Calculated properties

| Compound | Symmetry | Functional | Remark | Result |
|---|---|---|---|---|
| SnInSr$_{4}$N$_{2}$ | Amm2, orthorhombic | r²SCAN+rVV10 | - | N_4d(E$_{F}$) of Sr in states/(eV·Sr atom) 0.12; N_5s(E$_{F}$) of In in states/(eV·In atom) 0.060; N_5p(E$_{F}$) of In in states/(eV·In atom) 0.42; N_5s(E$_{F}$) of Sn in states/(eV·Sn atom) 0.028; N_5p(E$_{F}$) of Sn in states/(eV·Sn atom) 0.69; N_2p(E$_{F}$) of N in states/(eV·N atom) 0.21 |
| Sc4Co3Au | P4/mmm | r²SCAN | - | average Bader volume of Sc 10.9 Å³; average Bader volume of Co 20.8 Å³; average Bader volume of Au 27.7 Å³ |
| CaSnP$_{2}$O$_{8}$ | P-3, trigonal | r²SCAN | - | energy separation ΔE to the next valence band 0.00 eV |
| SnAuNaTe$_{2}$ | P2/c, monoclinic | r²SCAN+rVV10 | - | interband contribution to ε$_{2}$ at 0.5 eV 12; interband contribution to ε$_{2}$ at 0.75 eV 5.7; interband contribution to ε$_{2}$ at 1 eV 4.1; interband contribution to ε$_{2}$ at 1.25 eV 4.3; interband contribution to ε$_{2}$ at 1.5 eV 6.2; interband contribution to ε$_{2}$ at 2 eV 10 |
| SnNi$_{2}$Zr$_{2}$ | P4$_{2}$/mnm, tetragonal | r²SCAN | - | distance between nearest nickel atoms 2.51 Å; nearest-neighbour Zr–Ni distance 2.63 Å; nearest-neighbour Ni–Sn distance 2.80 Å |
| RhLa$_{2}$Te | P2$_{1}$/m, monoclinic | r²SCAN+rVV10 | - | unscreened intraband plasma energy 3.03 eV; lowest of the three principal unscreened plasma energies 2.53 eV; lowest-energy plasmon 10.05 eV; opaque-surface solar absorptance α$_{sol}$ 59 %; daylight transmission at 10 nm thickness 37 %; width of the photon-energy range with hyperbolic dispersion 0.07 eV |
| InTiHf$_{6}$ | P4/mmm, tetragonal | r²SCAN | - | interband contribution to ε$_{2}$ at 0.5 eV 90; interband contribution to ε$_{2}$ at 0.75 eV 51; interband contribution to ε$_{2}$ at 1 eV 48; interband contribution to ε$_{2}$ at 1.25 eV 40; interband contribution to ε$_{2}$ at 1.5 eV 32; interband contribution to ε$_{2}$ at 2 eV 21 |
| YSbTe | I4/mmm, tetragonal | r²SCAN+rVV10 | - | distance between nearest antimony atoms 3.00 Å; nearest-neighbour Y–Te distance 3.14 Å |
| BeHI | Cmc2$_{1}$, orthorhombic | r²SCAN+rVV10 | - | average QTAIM charge of Be 1.65 e; average QTAIM charge of H -0.88 e; average QTAIM charge of I -0.77 e |
| TiPdO$_{4}$ | I4$_{1}$md, tetragonal | r²SCAN shifted to the HSE06 gap | - | computed absorption onset relative to the band gap 0.40 eV; absorption threshold for vertical transitions at α = 10 μm⁻¹ 2.81 eV; 589 nm absorption coefficient due to k-conserving transitions 0.00 per μm; theoretical maximum power conversion efficiency of a 0.5 μm thick solar cell from direct absorption 11.1 % |
| C$_{14}$H$_{11}$N$_{2}$NdO$_{11}$ | P-1, triclinic | r²SCAN+rVV10 | - | C 2p electron count per atom (filled states) 2.5; carbon 2p band centre (filled states only, valence band top at zero) -5.10 eV; O 2p electron count per atom (filled states) 4.8; oxygen 2p band centre (filled states only, valence band top at zero) -3.07 eV |
| FeNa$_{6}$F$_{8}$ | Immm, orthorhombic | r²SCAN+U | - | hull distance 11 meV/atom; theoretical density 2.95 g/cm^3 |
| Sr3Au2Al4 | C2/m | r²SCAN | metallic, and in good metals electrons carry most of the heat | B/G 2.20; longitudinal sound velocity 3.83 km s⁻¹; S-wave velocity V$_{S}$ 2.04 km s⁻¹; Debye velocity 2.28 km s⁻¹; T$_{D}$ 229 K; theoretical minimum κ$_{L}$ 0.50 W m-1 K-1 |
| Au$_{2}$MgSr$_{2}$ | P4/mbm, tetragonal | r²SCAN | - | distance between nearest gold atoms 2.99 Å; nearest-neighbour Mg–Au distance 3.13 Å; nearest-neighbour Sr–Au distance 3.14 Å |
| In$_{2}$ZnNi$_{2}$ | P-3m1, trigonal | r²SCAN | - | ρ × λ (worst axis) 13.4 ×10⁻¹⁶ Ω m² |
| Sc$_{2}$Fe$_{2}$O$_{7}$ | Fd-3m, cubic | r²SCAN+U | - | atomic volume 10 Å^3/atom |